Q: What does SevenNet-0 (machine-learned potential) give for Pb3GeSi4C4Sn4 (space group C2) (remark: doubtful: it relaxed to a cell whose proportions differ from the given one's by over 8%)?
A: The average volume per atom is 20.8 Å³ per atom.

Task: estimate the PBEsol result for In2CuAgTe2S2 (space group Fmm2).
Answer: enthalpy of formation -0.30 eV atom⁻¹

Q: What does LDA give for Ni7SiAl8 (space group Cmmm) (middle pair) (remark: doubtful: it includes the strain energy of another functional's geometry)?
A: The pair association energy (negative favors association) is 0.308 eV.

Q: What does PBEsol give for a neutral Pt vacancy (next to 6 Al and 3 U) in UPtAl (space group P-62m) (27-atom cell)?
A: The mean outward relaxation of the nearest neighbours around the defect is -0.069 Å and the max. displacement of host atoms is 0.154 Å.

Task: estimate the PBEsol result for CdHgZn3Te5 (space group R3m).
Answer: elastic stiffness coefficient c13 29.49 GPa, elastic stiffness coefficient c33 85.05 GPa, elastic stiffness coefficient c44 16.27 GPa, isotropic Poisson ratio (VRH) 0.320, longitudinal wave speed c_L in a polycrystal 3.363 km/s and speed of sound (shear waves, polycrystal) 1.730 km/s

Q: What does HSE12 give for the (110) face of BiCaO2I (space group Cmcm) (5.2 Å film)?
A: The VBM depth below vacuum is 6.04 eV.

Task: estimate the r2SCAN result for a neutral In vacancy (next to 2 Al and 10 In) in In7Al (space group Fm-3m) (32-atom cell, Al-rich) (remark: doubtful).
Answer: defect formation energy 0.01 eV

Task: estimate the r2SCAN result for NiPt3Si8 (space group Pm-3m).
Answer: bulk elastic modulus 160 GPa

Task: estimate the r2SCAN+D3(BJ) result for a nanosheet of GeSeTe (space group Pmm2) (2 layers).
Answer: energy of cleavage 0.38 J/m2

Q: What does LDA give for the (010) surface of HgZnSSe (space group Pm) (10.1 Å film)?
A: The VBM depth below vacuum is 5.88 eV.

Q: What does rVV10 give for a substitutional La impurity at the Pu site in plutonium tribromide (space group Cmcm) (1 in 6)?
A: The substitution energy E_sub is -1.38 eV.

Task: estimate the PET-OMat-S (machine-learned potential) result for a substitutional Pd impurity at the Ir site in Al4Ni2CoIr (space group R-3m) (1 in 4).
Answer: substitution energy E_sub 0.21 eV

Task: estimate the r2SCAN result for the (0001) surface of CaMg3Cu3 (space group P63/m) (4.2 Å film).
Answer: WF 2.80 eV

Task: estimate the BEEF-vdW result for Y5LaAsP5 (space group P1).
Answer: electronic density of states near the Fermi level (within about 0.4 eV) 0.113 states/eV per atom

Task: estimate the PBEsol result for the (100) face of CeOBiS2 (space group P4/nmm) (8.0 Å film) (remark: doubtful).
Answer: electronic density of states near the Fermi level (within about 0.2 eV) 1.657 states/eV per atom

Q: What does r2SCAN give for a nanosheet of ReMoS4?
A: The unit cell dimension a is 3.110 Å, the cell parameter along the b axis is 11.38 Å and the geometric thickness (center to center of the outermost atoms) is 3.197 Å.

Q: What does LDA give for a neutral vacancy on the Sb sublattice in Al3AsSb2 (space group I-4m2) (54-atom cell, from the pure elements) (remark: doubtful: it includes the strain energy of another functional's geometry)?
A: The defect formation energy is 3.56 eV.

Task: estimate the HSE06 result for Ru2V3 (space group P4/mmm).
Answer: electronic density of states near the Fermi level (within about 0.2 eV) 0.751 states/eV per atom

Task: estimate the r2SCAN+rVV10 result for a substitutional Mn impurity at the Ga site (3-fold site) in iron trigallide (space group P42/mnm) (1 in 24) (remark: doubtful: it includes the strain energy of another functional's geometry).
Answer: substitution energy E_sub 0.88 eV

Q: What does PBEsol give for the (100) surface of In3PAs2 (space group I-4m2) (4.3 Å film)?
A: The VBM depth below vacuum is 5.14 eV.

Task: estimate the r2SCAN result for Ni2AuZn (space group P4/mmm).
Answer: electronic density of states near the Fermi level (within about 0.4 eV) 0.725 states/eV per atom, spin polarization near the Fermi level -56.68 % and maximum spin magnetic moment on a single atom 0.390 Bohr magnetons

Task: estimate the MS-B86bl result for PdZrAs (space group P31m) (remark: doubtful: the average over energy may be far from the value at the Fermi level itself, and can even change the other way).
Answer: electronic density of states near the Fermi level (within about 0.4 eV) 0.575 states/eV per atom

Task: estimate the HSE06 result for a (001) slab of SnZrMg (about 8 Å thick (on the ordered crystal's own axes), with Pb for the outermost Sn).
Answer: electronic density of states near the Fermi level (within about 0.2 eV) 0.472 states/eV per atom

Q: What does SevenNet-0+D3(BJ) (machine-learned potential) give for ScSb3Se4Te2 (space group Pm)?
A: The bulk elastic modulus is 42 GPa.